Calculated properties

second transition state in the aqueous cleavage of the Ti-N bond of TiF3-NH2 (a cluster model of the oxidised surface of a nitride of Ti) by F⁻, 3 further explicit waters, etchant at 1 mol/L, a path on which the metal first binds the new group; at this point: Ti-N breaks
functional: ωB97M-V/SMD//B3LYP-D4
charge of the central Ti in Knizia's intrinsic atomic orbital scheme: 1.62 e
partial charge on the leaving nitrogen from intrinsic atomic orbital analysis: -0.91 e